Calculated properties

Compound & Functional & Remark & Work of separation (WoS) [J/m2] \\
\hline
hexagonal Zn(0001)/trigonal Ge$_2$Sb$_2$Te$_5$(0001) & r²SCAN+rVV10 & this method failed a lab check: work of separation & 0.493 \\